First-principles data

Task: estimate the r²SCAN+U result for Cs2FeO(PO4) [Ama2, orthorhombic].
Answer: net moment 0.00 μB per atom